Calculations on the (10-10) surface plane of Co$_{2}$AlPb$_{2}$ (P-3m1) (3.5 Å thick) with RPBE yield a density of states within about 0.2 eV of the Fermi level of 1.435 states/eV per atom.
With DFT-LDA, we obtain for ZnAuGe$_{2}$ (Pmn2$_{1}$) a density of states within about 0.2 eV of the Fermi level of 0.405 states/eV per atom.
With DFT (PBE), we obtain for the (111) surface plane of fcc cobalt (10.2 Å thick) a density of states within about 0.2 eV of the Fermi level of 1.123 states/eV per atom, a spin polarisation near the Fermi level of -72.71 % and a largest spin moment on one atom of 1.795 μB.
With DFT-LDA, we obtain for the (110) surface plane of NbZrCN (P4/mmm) (4.5 Å thick) a density of states within about 0.2 eV of the Fermi level of 0.446 states/eV per atom.
With DFT (PBEsol), we obtain for the (110) surface plane of C1b MnPtSb (11.0 Å thick) a density of states within about 0.2 eV of the Fermi level of 0.421 states/eV per atom, a spin polarisation near the Fermi level of 34.78 % and a largest spin moment on one atom of 4.283 μB.
With DFT (r2SCAN), we obtain for the (110) surface of zinc-blende FeN (F-43m) (22.1 Å film) (remark: doubtful) a density of states within about 0.2 eV of the Fermi level of 0.559 states/eV per atom.
Calculations on the (10-10) surface plane of CoNi (R-3m) (4.2 Å thick) with DFT (PBEsol) yield a density of states within about 0.2 eV of the Fermi level of 1.406 states/eV per atom, a spin polarisation near the Fermi level of -77.69 % and a largest spin moment on one atom of 1.833 μB.
With DFT (PBE), we obtain for the (100) surface plane of PtNiSi$_{2}$ (Pmn2$_{1}$) (7.0 Å thick) a density of states within about 0.2 eV of the Fermi level of 0.441 states/eV per atom.
With DFT (PBE), we obtain for the (001) surface plane of epsilon-FeSi-type nickel monosilicide (4.5 Å thick) a density of states within about 0.2 eV of the Fermi level of 0.322 states/eV per atom.
Calculations on the (110) surface plane of TiVMnFe (P4mm) (6.1 Å thick) with DFT (PBE) (remark: doubtful) yield a density of states within about 0.2 eV of the Fermi level of 1.286 states/eV per atom.
Calculations on the (100) surface plane of LaCu$_{2}$Ge$_{2}$ (I4/mmm) (8.5 Å thick) with r2SCAN+rVV10 yield a density of states within about 0.2 eV of the Fermi level of 0.480 states/eV per atom.
Calculations on the (001) surface plane of B1 hafnium nitride (4.5 Å thick) with PW91 yield a density of states within about 0.2 eV of the Fermi level of 0.475 states/eV per atom.